First-principles data

formula & symmetry & method & remark & formation energy referenced to the C2/m phases of Fe2P2O7 and Zn2P2O7 [meV atom⁻¹] \\
\hline
FeZnP2O7 & P1 & GAM & doubtful: the cell and its end members may not have kept one structure & -10.29 \\